Task: estimate the r²SCAN result for a Ga atom (bonded to 4 O at 1.82 to 1.88 Å) (the 3rd highest in coupling of 3 such) in low-density non-crystalline InGaZnO4 (mass density 4.75 g/cm³) (pristine structure from quench run 2) (remark: such values missed their lab check; a learned potential made the glass).
Answer: quadrupole interaction constant C_Q of the ⁷¹Ga nucleus -8.9 MHz and asymmetry parameter η of the electric field gradient tensor 0.03